HSE06 run on Sc2O3 (space group R-3c), under 2 GPa pressure finished: theoretical direct band gap = 6.253 eV; vs expt.: Sc2O3 (cubic, Ia-3) at ambient pressure: band gap = 6.0 eV
HSE06@PBE run on rhombohedral NbKO3 (space group R3m), [11-20] axis strained uniaxially by -1% finished: theoretical direct band gap = 4.649 eV
LDA run on LT-PtTiGe finished: theoretical direct band gap = 1.824 eV
r2SCAN0 run on Li4PCl (space group R-3m), (0001) biaxial strain, ε = +1% finished: theoretical direct band gap = 2.401 eV